First-principles data

| Compound | Symmetry | System | Theory | Remark | Result | experimental value |
|---|---|---|---|---|---|---|
| Ni6Ti7 | R-3m | biaxial ε_∥ = +1.5%, (0001) plane | HSE06 | doubtful: the cell's symmetry or starting geometry may have kept it from a lower structure | density of states within about 0.4 eV of the Fermi energy 0.829 states/eV per atom; strain-induced change in total energy 8.024 meV/atom; avg. in-plane stress (+ = tension) 3.214 GPa | - |
| PbSn3O8 | Pm | +2% equibiaxial strain in (001), other strain components zero | CAM-B3LYP | - | theoretical E_g^dir 4.609 eV; median optical transition energy 12.07 eV | - |
| beta-PbO2 | P42/mnm | +0.5% biaxial strain in the (110) plane | HSE12s | doubtful: so small a gap may close between the k-points | theoretical energy band gap 0.0 eV | unstrained PbO2 (β, P42/mnm): optical gap 1.7 eV |
| L21 Fe2MnSi | - | biaxial ε_∥ = -1%, (001) plane | LDA | - | density of states within about 0.2 eV of the Fermi energy 0.960 states/eV per atom; average Fermi velocity 1.391 10⁵ m/s; spin polarization P close to the Fermi level 94.68 %; maximum local spin moment 2.295 μ_B; MCA energy (positive for easy-axis anisotropy) 0.003 meV/atom; K_MCA (> 0 for an easy axis) 0.052 MJ/m³ | - |